| crystal | case | method | remark | result |
|---|---|---|---|---|
| bare α-Al2O3(0001) | ordered monolayer of the phosphonic acid C12H27O3P (R-PO(OH)2 → RPO3H* + H*, R = dodecyl, H* on a surface anion), 2.56 molecules per nm², 1 per cell | rev-vdW-DF2 | this kind of calculation missed its lab check; such tilts were far too large; protons moved, so the layer isn't quite the equation's product; includes a rearrangement of the surface | off-normal tilt of the molecular chains 64 degrees |
| bare, unpassivated (-111) surface of the monoclinic polymorph of HfO₂ | surface O atom (bonded to H and 2 Hf; donating an H bond to O; 0.1 Å above the adsorbate-free surface's top heavy atom) beside reacted H2O (split into OH (on Hf) and H (on O)), coverage 0.76 per nm² | PBEsol ΔSCF on r2SCAN+rVV10 geometries | its lab check passed, but had no case like this; other products may be lower | EB(O 1s) (adsorbate-free surface E_vac = 0, calibrated to one experimental line) 536.51 eV; O 1s relative binding energy (substrate line set to zero) 0.86 eV |
| Sc-substituted GaN in the zinc blende structure, with a Sc cation site fraction of 20.8% | stress-free, one quasi-random Ga38Sc10N48 cell | r2SCAN+rVV10 | - | lattice parameter a 4.568 angstrom |
| W(110) with its terrace covered by 0.9 I per nm² | etch step *WI2 + *I → WI3(g) (the W is an adatom, and takes I from the terrace), 1.13 nm² cell | r2SCAN+rVV10 | not checked against measurements; other bonds change too; the open-shell product is less sure | highest overall barrier between any state and a later state, with the desorption step counted 7.91 eV |